{"compound": "Ca₂In₂S₅", "space_group": "#164", "system": "+1.6% biaxial strain in the (0001) plane", "method": "r2SCAN+D3(BJ)", "wavenumber of the lowest-lying optical phonon at the Brillouin zone centre (negative if imaginary) [1/cm]": 33.52}
{"compound": "AgLuSSe", "space_group": "#166", "system": "+1.5% biaxial strain in the (11-20) plane", "method": "PET-MAD-S 1.6 (machine-learned potential)", "volume [A^3/atom]": 22.6}
{"compound": "Sn2S3Se", "space_group": "P-1", "system": "+1.6% biaxial strain in the (100) plane", "method": "rVV10", "wavenumber of the lowest-lying optical phonon at the Brillouin zone centre (negative if imaginary) [1/cm]": 59.98}
{"compound": "delafossite AlCuO₂", "space_group": "#166", "method": "DFT-HSE06", "computed direct band gap [eV]": 4.012}
{"compound": "N₄TiVZr₂", "space_group": "#65", "method": "MACE-MPA-0 (machine-learned potential)", "bulk modulus K [GPa]": 237}
{"compound": "Sn6Si3Ge", "space_group": "R3m", "system": "at 3 GPa", "method": "DFT-r2SCAN", "remark": "without LO-TO splitting", "highest Γ-point phonon frequency [1/cm]": 382}
{"compound": "HgZnCdSe3", "space_group": "Cc", "system": "+1% uniaxial strain along [010]", "method": "PET-OMat-S (machine-learned potential)", "volume [A^3/atom]": 28.0}
{"compound": "Al₃Pt₂Y", "space_group": "#191", "method": "DFT-PBEsol", "E_f [eV atom⁻¹]": -1.01}
{"compound": "KLiO₆Ta₂", "space_group": "#25", "method": "PET-MAD-S 1.6 (machine-learned potential)", "wavenumber of the lowest-lying optical phonon at the Brillouin zone centre (negative if imaginary) [1/cm]": 75.05}
{"compound": "AlGaIn₃P₅", "space_group": "#8", "method": "DFT (LDA)", "computed energy band gap [eV]": 1.08}
{"compound": "Ir₃Rh", "space_group": "#123", "method": "PBEsol+DMFT", "largest lasting magnetic moment of any d shell in the paramagnetic regime [μ_B]": 0.092, "maximum equal-time d-shell moment [μ_B]": 1.287, "quasiparticle mass enhancement": 1.052}
{"compound": "Cu₄InNb", "space_group": "#216", "method": "MACE-MPA-0 (machine-learned potential)", "E_f [eV atom⁻¹]": 0.09}
{"compound": "Hf₂IrNi", "space_group": "#225", "method": "PET-OMat-S (machine-learned potential)", "volume [A^3/atom]": 16.9}
{"compound": "Au2ZnSb", "space_group": "R3m", "method": "DFT-PBEsol", "wavenumber of the lowest-lying optical phonon at the Brillouin zone centre (negative if imaginary) [1/cm]": 72.45}
{"compound": "CrFe₂Pd₂", "space_group": "#139", "method": "optB88-vdW", "remark": "doubtful", "average DOS within approximately ±0.2 eV of the Fermi level [states/eV per atom]": 1.173, "near-EF spin polarization [%]": -14.59, "maximum site-projected spin moment [μ_B]": 2.196}
{"compound": "AgIn3P2Se2", "space_group": "P-4m2", "method": "DFT (LDA)", "wavenumber of the lowest-lying optical phonon at the Brillouin zone centre (negative if imaginary) [1/cm]": 24.86}